Computed values

InGa3Se3S [#156], +0.5% strain applied along the [0001] axis / PBE+D3(BJ) / lowest optical phonon frequency at Γ (imaginary shown as negative): 18.03 cm-1
CoPt2NiSi4 [#6] / MACE-MPA-0 (machine-learned potential) / volume per atom: 13.6 Å³/atom
CsRbSnBr2Cl4 [#119] / PBE / lattice parameter a: 7.665 Å / unit cell dimension c: 10.66 Å / ρ: 3.387 g/cm³ / average nearest-neighbor distance ⟨dNN⟩: 2.812 Å / distance from chlorine to the closest atom in its first coordination shell: 2.485 Å / distance from Cl to its farthest first-shell neighbor: 2.485 Å
Pb2MnVO6 [Pmm2] / PBEsol / formation energy from the elements: -1.77 eV atom⁻¹
Ti3NbSi4 [#47] / PBEsol / density of states within about 0.2 eV of the Fermi energy: 0.580 states/eV per atom
InGaAl2N4 [P3m1], +1% biaxial strain in the (0001) plane / PET-OMat-S+D3(BJ) (machine-learned potential) / volume per atom: 12.1 Å³/atom
Al4PAs2Sb [#156] / PET-MAD-S 1.6 (machine-learned potential) / volume per atom: 23.9 Å³/atom
In2CS [#156] / MACE-MPA-0 (machine-learned potential) / volume per atom: 21.0 Å³/atom
CsInO2 [#194], at 8 GPa / PBEsol / lattice parameter a: 3.343 Å / unit cell dimension c: 12.85 Å / ρ: 7.469 g/cm³ / average nearest-neighbor distance ⟨dNN⟩: 2.380 Å / distance from cesium to the closest atom in its first coordination shell: 2.869 Å / distance from Cs to its farthest first-shell neighbor: 2.869 Å
GeSb2Se4, 2D slab, isotropic in-plane strain of +0.75% / rev-vdW-DF2 (remark: doubtful) / WF: 5.09 eV
Pb2RuTaO6 [#123], uniaxially strained by +2% along [001], zero transverse strain / PBEsol / density of states within about 0.2 eV of the Fermi energy: 0.295 states/eV per atom / spin polarization near EF: -41.16 % / largest on-site spin moment: 0.727 μ_B / strain energy per atom: 5.092 meV per atom / uniaxial stress (+ tensile, − compressive): 6.597 GPa
SnGeTi2O8 [#47] / rigid-ion Morse (force field) / volume per atom: 10.6 Å³/atom